1. the gas-phase protolysis Nb(CH3O)Cl4 + CH3OH → Nb(CH3O)2Cl3 + HCl: ωB97X-D3(BJ) length of the reacting Nb–Cl bond in the first reactant 2.27 Å, Mayer bond index for the Nb-Cl bond that reacts in the first reactant 1.08, Hirshfeld stockholder charge of the first reactant's niobium atom 0.78 e, H–O bond length (reacting bond, second reactant) 0.96 Å, Mayer bond order of the second reactant's reacting hydrogen–oxygen bond 0.98